Simulation summary

Calculations on the reaction Ru(tmm)(CO)3 → Ru(CO)3* + tmm* (Ru(tmm)(CO)3 = tricarbonyl(trimethylenemethane)ruthenium) at a full inhibitor layer of butanoic acid (bound by nPrCOOH → C4H7O2* + ½ H2; 6.1 per nm²), less one molecule per cell, on clean copper (111) surface (1.48 nm² cell) with r2SCAN+rVV10 (remark: not checked against measurements; an unconfirmed saddle; the inhibitors move aside, over an unknown barrier) yield an ETS relative to the separated reactants of 1.58 eV, an activation energy Ea referenced to the adsorbed state of 2.08 eV and a transition-state destabilization by the inhibitor (positive if raised), inhibited minus uninhibited surface at their respective best sites of 2.12 eV. With HSE06-D3(BJ)//r2SCAN+rVV10, we obtain for the reaction O-H* + HfCpCl3 → O-Hf(C5H5)Cl2* + HCl (HfCpCl3 = trichloro(cyclopentadienyl)hafnium) at a full inhibitor layer of butanethiol (bound by BuSH + OH* → C4H9S* + H2O; 3.3 per nm²) on OH-terminated amorphous HfO2 (6.7 OH nm⁻²) (1.19 nm² cell) (remark: not checked against measurements; from a constrained structure, not a true saddle; one patch of a glass that a learned potential made) an ETS relative to the separated reactants of -0.44 eV, an activation energy Ea referenced to the adsorbed state of 1.06 eV and a transition-state destabilization by the inhibitor (positive if raised), inhibited minus uninhibited surface at their respective best sites of 0.97 eV. Calculations on the reaction MoCp2H2 → MoH(C5H5)2* + H* (MoCp2H2 = bis(cyclopentadienyl)dihydridomolybdenum) at a full inhibitor layer of butanethiol (bound by BuSH → C4H9S* + ½ H2; 6.1 per nm²), less one molecule per cell, on clean tungsten (110) surface (1.48 nm² cell) with rev-vdW-DF2//r2SCAN+rVV10 (remark: not checked against measurements; from a constrained structure, not a true saddle; other bonds change too; the inhibitors move aside, over an unknown barrier; the reference layer relaxed to a lower form; the top may be a constrained point on the way into the layer) yield an ETS relative to the separated reactants of 1.55 eV and a transition-state destabilization by the inhibitor (positive if raised), inhibited minus uninhibited surface at their respective best sites of 6.03 eV. With optB88-vdW//r2SCAN+rVV10, we obtain for the reaction Mo(CO)6 → Mo(CO)5* + CO* at a full inhibitor layer of hexanethiol (bound by HexSH → C6H13S* + ½ H2; 5.6 per nm²), less one molecule per cell, on bare TiN(100) (1.78 nm² cell) (remark: not checked against measurements; from a constrained structure, not a true saddle) an ETS relative to the separated reactants of 5.97 eV, an activation energy Ea referenced to the adsorbed state of 6.68 eV and a transition-state destabilization by the inhibitor (positive if raised), inhibited minus uninhibited surface at their respective best sites of 6.78 eV. Calculations on the reaction O-[C3H9Si]* + Ni(dmap)2 → O-Ni(dmap)* + [C3H9Si]dmap (Ni(dmap)2 = bis(1-dimethylamino-2-propoxo)nickel) at a full inhibitor layer of (dimethylamino)trimethylsilane (bound by SiMe3(NMe2) + H* → SiC3H9* + C2H7N; 2.8 per nm²), less one molecule per cell, on OH-terminated amorphous SiO2 (4.1 OH nm⁻²) (1.45 nm² cell) with ωB97M-V//r2SCAN+rVV10 (remark: not checked against measurements; one patch of a glass that a learned potential made; the slab has a lower form) yield an ETS relative to the separated reactants of 1.62 eV, an activation energy Ea referenced to the adsorbed state of 2.68 eV and a net reaction energy with reactants and products at infinite separation of 1.35 eV. Calculations on the reaction [C4H12O3Si]* + Ru(tmm)(CO)3 → [C4H12O3Si]Ru(tmm)(CO)2* + CO (Ru(tmm)(CO)3 = tricarbonyl(trimethylenemethane)ruthenium) at a full inhibitor layer of butyltrihydroxysilane (bound by Si(nBu)(OH)3 → SiC4H11O3* + ½ H2; 5.1 per nm²) on clean ruthenium (0001) surface (1.57 nm² cell) with optB88-vdW//r2SCAN+rVV10 (remark: not checked against measurements; from a constrained structure, not a true saddle) yield an ETS relative to the separated reactants of 4.25 eV and an activation energy Ea referenced to the adsorbed state of 4.79 eV.